Computed values

compound, symmetry, theory, formation energy per atom [eV atom⁻¹]
AgVCl₅, C2/c, r²SCAN+U+rVV10, -1.0
C₁₆H₁₂Cl₂HgN₄O₂, P1̄, r²SCAN+rVV10, -0.2
La₃Au₄Ge₄, C2/m, r²SCAN, -0.8
Y₂PtGa₂, C2/m, r²SCAN, -1.0
Y₃Au₄In₂, Amm2, r²SCAN, -0.9
NaLiWF₆, C2/c, r²SCAN+U, -2.9
ordered Hf₀.₅Zr₀.₅Nb₂, F4̄3m, r²SCAN, 0.1
La2PdAgGe2, P-6m2, r²SCAN, -0.9
CsK₂InBr₆, R3, r²SCAN+rVV10, -1.6
Sc₈C₃OSe₄, R3̄m, r²SCAN, -1.7
Ca2Pt5Be4, Fmmm, r²SCAN, -0.9
Ba6ZnIn3, P21/m, r²SCAN, -0.4